Calculated properties

When Na<sub>Os</sub> in Al1 Os1 (Pm-3m) is calculated with optB86b-vdW on r2SCAN geometries (remark: not checked against measurements), the solution energy of Na relative to bulk Na and bulk Os is 2.18 eV.
We ran BEEF-vdW on rev-vdW-DF2 geometries on an ordered monolayer of the carboxylic acid C5H10O2 (R-COOH → RCOO* + ½ H2, R = butyl) on bare Al(111) (4.15 molecules per nm², 2 per cell) (remark: this kind of calculation missed its lab check; such changes were mostly too negative; a thicker slab binds a little more weakly) and found that its change in work function after coating (Δφ) is -1.56 eV.
When AlH(CH3)2 adsorbed on Al-terminated Al3Ta(110) precovered with 3.6 N(CH3)2 per nm² (1.4 nm² cell) is calculated with r2SCAN+rVV10//rev-vdW-DF2 (remark: the same calculation in rev-vdW-DF2 missed its lab check on clean surfaces), the ΔE<sub>ads</sub> (negative for stable adsorption) is -1.34 eV and the adsorption energy penalty vs. the clean surface (positive = weaker binding) is 0.62 eV.
When an ordered monolayer of C6H6O (R-OH → RO* + ½ H2, R = phenyl) on (111) face of bare iridium (molecules packed at 4.49 per nm², 2 to a cell) is calculated with rev-vdW-DF2, the average number of bonds to the surface is 1.5 per molecule, the mean bonding distance between oxygen in the molecule and iridium in the surface is 2.06 Å and the C_ads–Ir_surf bond distance is 2.25 Å.
When a surface Hf atom (bonded to 6 O, and to Cl of the adsorbate; 1.3 Å below the adsorbate-free surface's top heavy atom; one of 3 alike) beside reacted SiMe2Cl2 (split into C2H6ClSi (on Hf and O) and Cl (on Hf)) on bare (-111) surface of monoclinic HfO<sub>2</sub> (adsorbed at an areal density of 0.76/nm²) is calculated with r2SCAN ΔSCF on r2SCAN+rVV10 geometries (remark: its lab check passed, but had no case like this; its calibration, in a metal, may not carry over; other products may be lower; less sure for a transition metal in a compound), the Hf 4f7/2 core ionization energy (relative to the vacuum level of the surface with no adsorbate, calibrated using one experimental peak) is 21.71 eV.
When an isolated Au atom adsorbed on the basal plane of single-layer 1T-HfSe<sub>2</sub> is calculated with transition-state theory on rev-vdW-DF2 with r2SCAN+rVV10's prefactor (remark: the same calculation in r2SCAN+rVV10 missed its lab check on barriers; only a scale, as the barrier is under 3 kT), the k<sub>hop</sub> per path along the easiest direction (T = 400 °C) is 1.6e+11 s⁻¹.
We ran LAK on r2SCAN geometries on an O atom (bonded to 4 In; 3.57 Å from the defect) at an O vacancy (charge 0; the missing O was bonded to 3 In and 1 Zn; nearest metals In at 2.1 Å, Zn at 2.1 Å, In at 2.1 Å, In at 2.4 Å and In at 3.8 Å) in amorphous ternary oxide containing indium and zinc in a mole ratio of 5 to 1 (remark: such values missed their lab check; a learned potential made the glass; it may ionize in a larger cell; the sign means little, as η is near 1) and found that its nuclear quadrupole coupling constant C_Q of ¹⁷O is -1.03 MHz.
We ran r2SCAN+rVV10 on the reaction Zr(tfac)2* + F* + Htfac(g) → Zr(tfac)3* + HF(g) (tfac = trifluoroacetylacetonate) at a top Zr atom (originally bonded to 6 F) on β-ZrF<sub>4</sub> (100) surface (cell area 1.54 nm²) (remark: not checked against measurements; a state may be metastable; crowded by its periodic images) and found that its ΔE<sub>uptake</sub> of the ligand is 0.02 eV.